Formula, System, Functional, Remark, O K-edge absorption cross section at the 1st of 3 peaks [Mb], O K-edge absorption cross section at the 2nd of 3 peaks [Mb], O K-edge absorption cross section at the 3rd of 3 peaks [Mb]
amorphous InGaZnO₄ with a low mass density of 4.75 g cm⁻³, "O atom (neighbours Zn at 1.89 Å (which has 4 O), In at 2.07 Å (5 O), In at 2.23 Å (5 O)), defect-free, quenched sample 6, 1 eV broadening, energy scale calibrated to ZnO's measured peak", r2SCAN with half a core hole, not checked against measurements; a learned potential made the glass, 0.82, 0.99, 0.81